DFT results

| compound | system | functional | remark | d_min(C_ads-Ta_surf) [Å] |
|---|---|---|---|---|
| CF adsorbed on bare cubic TaN(100), distorted | coverage 0.65 per nm², intact | rev-vdW-DF2 | distant slab atoms move, so it may depend on the cell's size; the thin slab distorts; the surface is metastable, as it has a lower form; at best metastable, as a reacted form is lower in r2SCAN+rVV10 | 2.19 |